With r²SCAN, we obtain for trigonal Ru₆Nb₂TaTi₃ (P3̄m1) a ΔHf of -0.56 eV/atom.
With TPSS, we obtain for β-Y2NCl3 (C2/m) (remark: doubtful: it includes the strain energy of another functional's geometry) a ΔHf of -2.21 eV/atom.
Calculations on rhombohedral Au₃CuIr₄Ba₈ (R3m) with PBEsol yield a ΔHf of -0.24 eV/atom.
With PBEsol, we obtain for rhombohedral BiSc₆O₁₂ (R3̄) a ΔHf of -2.98 eV/atom.
With LAK, we obtain for monoclinic Ge₆TeSe₅ (Cm) (remark: doubtful: it includes the strain energy of another functional's geometry) a ΔHf of -0.06 eV/atom.
With r2SCAN+D3(BJ), we obtain for a sheet of TaSn2S4Se2 (Cm) (1 layer) (remark: doubtful: it includes the strain energy of another functional's geometry) a ΔHf of -0.59 eV/atom.
With PET-MAD-S 1.6 (machine-learned potential), we obtain for orthorhombic Hf₃SiN (Cmcm) a ΔHf of -1.25 eV/atom.
With TM, we obtain for tetragonal AlGaPt₂Sr (I4̄m2) (remark: doubtful: it includes the strain energy of another functional's geometry) a ΔHf of -0.78 eV/atom.
With PBEsol, we obtain for HfZr3Ru4Co16 (P-43m) a ΔHf of -0.17 eV/atom.
Calculations on cubic In₂NiPd (Fm3̄m) with HSE06 (remark: doubtful: it includes the strain energy of another functional's geometry) yield a ΔHf of -0.43 eV/atom.
Calculations on tetragonal AlAg₄La₅ (P4/mmm) with PET-OMat-S (machine-learned potential) yield a ΔHf of -0.29 eV/atom.
Calculations on orthorhombic PdIrGe₂ (Pmn2₁) with r2SCAN+SOC (remark: doubtful: it includes the strain energy of another functional's geometry) yield a ΔHf of -0.40 eV/atom.
With vdW-DF3-opt2, we obtain for tetragonal CuScMg₂ (I4/mmm) (remark: doubtful: it includes the strain energy of another functional's geometry) a ΔHf of -0.15 eV/atom.
Calculations on cubic InLi₃Ru₈Nb₄ (Pm3̄m) with r²SCAN yield a ΔHf of -0.16 eV/atom.
Calculations on SrAg2GaSn (Imm2) with HSE06 (remark: doubtful: it includes the strain energy of another functional's geometry) yield a ΔHf of -0.34 eV/atom.
With mBEEF, we obtain for monoclinic AlCo₂MnSc₂ (C2/m) (remark: doubtful: it includes the strain energy of another functional's geometry) a ΔHf of -0.36 eV/atom.